Computed values

formula	symmetry	case	functional	remark	result
ordered Si0.5Ge0.5	No. 51	(010) in-plane biaxial strain of -2%	PBE	-	E_strain 9.807 meV per atom; average of the two in-plane principal stresses (tension taken as positive) -3.634 GPa
NbReS8VW	No. 25	-	r2SCAN+rVV10	-	computed E_g 0.00 eV
CdNa2Sn	No. 194	-	PBEsol	-	enthalpy of formation -0.21 eV per atom
MnFeP2Te6	-	sheet	PBEsol	-	average nearest-neighbor distance 2.493 angstrom; thickness between the outermost atoms 3.281 angstrom; unit cell dimension a 6.657 angstrom; mean first-shell distance at the Te site 2.533 angstrom
ordered In0.5Al0.5As0.5P0.5	No. 156	-	r²SCAN	-	computed smallest valence-to-conduction band gap at the same k-point 1.701 eV
GeH4	Cmcm	-	LDA	-	electronic DOS in a window of about ±0.2 eV centered on the Fermi energy 0.137 states/eV per atom
ordered Sn0.5Si0.5O2	No. 31	(100) in-plane biaxial strain of -0.75%	LDA	-	computed E_g 2.01 eV
ordered ZrS1.5Se0.5	No. 187	-	GFN1-xTB (tight binding)	doubtful: it relaxed to a cell whose proportions differ from the given one's by over 8%; without LO-TO splitting	maximum zone-center phonon frequency (no LO-TO splitting) 335 cm-1